r²SCAN predicts that AuInGa4Se8 in F-43m (on the lattice of AuInCr4Se8) (remark: doubtful: the gap is so narrow that the bands may be crossed or inverted) has a calculated direct band gap of 0.442 eV.
GGA-PBE gives LuInGa2O6 in R3 (on the lattice of ScInGa2O6) a calculated direct band gap of 2.640 eV.